compound; space group; functional; magnetic moment [μ_B/atom]
Mn2NiZn; P4/mmm; DFT-PBE; 1.9